Calculated properties

HSE06//r2SCAN+rVV10 run on initially unpassivated silicon (111), 2×2 adatom model with rest atoms, after adsorbing 7.8 chlorine atoms per nm², reaction HCl(g) → Cl(surface) + 1/2 H2(g), surface unit cell of 1.53 nm² (remark: r2SCAN+rVV10 missed its lab check on metals; a rebuilt layer, which a real surface needn't reach) finished: mean reaction energy (from zero up to this coverage) = -1.56 eV
RPBE//r2SCAN+rVV10 run on rearranged form of hydroxylated tetragonal SrTiO3(001), SrO-ended, with OH that bridge two Sr and lattice OH, after adsorbing 6.6 HCl per nm², reaction HCl(g) → HCl(surface, split or whole), 1.21 nm² cell (remark: not checked against measurements; a rebuilt layer, which a real surface needn't reach) finished: mean reaction energy (from zero up to this coverage) = -1.31 eV, mean reaction energy (from 5.0 per nm² up to this coverage) = -1.22 eV
r2SCAN+rVV10 run on Ru(10-10) slab, initially bare, with Br surface coverage of 13.1 atoms per square nanometre, reaction Br(g) → Br(surface), surface unit cell of 0.92 nm² (remark: this method missed its lab check; a rebuilt layer, which a real surface needn't reach; r2SCAN+rVV10's magnetism here may be an artefact) finished: mean reaction energy (from zero up to this coverage) = -2.83 eV
r2SCAN+rVV10 run on initially bare ZrN(100), after adsorbing 4.8 Br per nm², reaction Br(g) → Br(surface), 0.84 nm² cell (remark: not checked against measurements) finished: mean reaction energy (from zero up to this coverage) = -4.13 eV
RPBE//r2SCAN+rVV10 run on initially adsorbate-free β-Si3N4(0001) surface in a rearranged configuration, carrying adsorbed Cl at 5.3/nm², reaction 1/2 Cl2(g) → Cl(surface), surface unit cell of 1.50 nm² (remark: not checked against measurements; a rebuilt layer, which a real surface needn't reach; its edge-sharing tetrahedra may be unusually reactive) finished: mean reaction energy (from zero up to this coverage) = -1.81 eV, mean reaction energy (from 4.0 per nm² up to this coverage) = -1.46 eV
HSE06//r2SCAN+rVV10 run on initially bare 4H-SiC(11-20), after adsorbing 14.9 S per nm², reaction 1/2 S2(g) → S(surface), 1.07 nm² cell (remark: r2SCAN+rVV10 missed its lab check on metals; a rebuilt layer, which a real surface needn't reach) finished: mean reaction energy (from zero up to this coverage) = -1.27 eV, mean reaction energy (from 7.5 per nm² up to this coverage) = -0.49 eV
HSE06//r2SCAN+rVV10 run on rutile-type GeO2(110) slab with 3.7 HCl per nm² adsorbed on its originally bare surface, reaction HCl(g) → HCl(surface, split or whole), surface unit cell of 1.07 nm² (remark: not checked against measurements; sensitive to the slab's thickness) finished: mean reaction energy (from zero up to this coverage) = -1.27 eV, mean reaction energy (from 2.8 per nm² up to this coverage) = -0.69 eV
rev-vdW-DF2//r2SCAN+rVV10 run on Cl adsorbed on clean GaAs(110), coverage 13.3 nm⁻², reaction 1/2 Cl2(g) → Cl(surface), surface unit cell of 1.35 nm² (remark: r2SCAN+rVV10 missed its lab check on metals; a rebuilt layer, which a real surface needn't reach) finished: mean reaction energy (from zero up to this coverage) = -1.53 eV, mean reaction energy (from 11.8 per nm² up to this coverage) = -1.30 eV
rev-vdW-DF2//r2SCAN+rVV10 run on Cl adsorbed on clean GaN(10-10), coverage 2.0 nm⁻², reaction 1/2 Cl2(g) → Cl(surface), surface unit cell of 0.99 nm² (remark: not checked against measurements) finished: mean reaction energy (from zero up to this coverage) = -1.36 eV
HSE06//r2SCAN+rVV10 run on initially bare hexagonal La2O3(0001) surface with 2 F in place of each of 3.3 O per nm², reaction O(surface) + F2(g) → 2 F(surface) + 1/2 O2(g), surface unit cell of 1.20 nm² (remark: not checked against measurements; a rebuilt layer, which a real surface needn't reach) finished: mean reaction energy (from zero up to this coverage) = -6.47 eV
rev-vdW-DF2//r2SCAN+rVV10 run on MoS2 nanosheet one layer thick, carrying 8.6 Cl adatoms per square nanometre, reaction 1/2 Cl2(g) → Cl(surface), surface unit cell of 1.40 nm² (remark: not checked against measurements; a rebuilt layer, which a real surface needn't reach) finished: mean reaction energy (from 2.9 per nm² up to this coverage) = -0.16 eV
RPBE//r2SCAN+rVV10 run on initially clean anatase TiO2(001) after adsorption of 5.5 HF/nm², reaction HF(g) → HF(surface, split or whole), surface unit cell of 1.28 nm² (remark: not checked against measurements; a rebuilt layer, which a real surface needn't reach; the starting surface has a lower form) finished: mean reaction energy (from zero up to this coverage) = -1.21 eV, mean reaction energy (from 3.1 per nm² up to this coverage) = -0.58 eV